ordered Ba$_{0.2}$Sr$_{0.8}$Zn [P4/mmm] was studied in r²SCAN, where its DOS at E$_F$ equals 0.64 per eV per atom.
Within r²SCAN+rVV10, TiPaLiSe$_4$ [Imma] is found to have a DOS at E$_F$ of 0.33 per eV per atom.